When Hf1 In1 Zn1 Zr1 (P4mm) is calculated with r2SCAN, the density of electronic states g(E) within roughly 0.2 eV on either side of the Fermi level is 0.818 states/eV per atom and the average Fermi velocity is 3.033 10⁵ m/s. We ran HSEsol on Fe7 Ni1 (Im$\bar{3}$m) and found that its density of electronic states g(E) within roughly 0.2 eV on either side of the Fermi level is 0.461 states/eV per atom, its spin polarization P close to the Fermi level is -59.64 % and its maximum atom-resolved spin moment is 3.057 μ_B.